First-principles data

According to r2SCAN, a (112̄0) slab of rhombohedral Y₂Zn₁₆In [No. 160] has a surface energy per unit area of 1.14 J/m2.
At the r2SCAN level, the (1-11) surface of AgZr15O32 [P1] (remark: may be polar) shows a surface energy per unit area of 1.16 J/m2.
At the r2SCAN level, the (311) surface of CaPt4Ga2 [P42/mnm] shows a surface energy per unit area of 1.43 J/m2.
At the r2SCAN level, a (010) slab of monoclinic CuZnGaTe₃ [No. 8] shows a surface energy per unit area of 0.34 J/m2.
According to r2SCAN, a (001) slab of orthorhombic HfTa₃Si₂ [No. 42] has a surface energy per unit area of 2.97 J/m2.
At the r2SCAN+rVV10 level, a (001) slab of monoclinic Bi₈Ge₇MoTe₂₀ [No. 8] shows a surface energy per unit area of 0.16 J/m2.
At the r2SCAN level, a (151) slab of orthorhombic Nb₂Al₃ [No. 43] shows a surface energy per unit area of 1.98 J/m2.
According to r2SCAN+rVV10, a (211) slab of ullmannite-type NiSbSe (treated as non-magnetic) has a surface energy per unit area of 0.87 J/m2.